DFT results

Task: estimate the r²SCAN result for Ag5Au2Ga2 (C2/m) (remark: metallic, and in good metals electrons carry most of the heat).
Answer: ratio of bulk to shear moduli (K/G) 5.23, longitudinal elastic wave velocity (vl) 3.35 km/s, S-wave velocity VS 1.31 km/s, average elastic wave velocity vm 1.48 km/s, Debye temperature 169 K and minimum lattice contribution to the thermal conductivity 0.49 W/m·K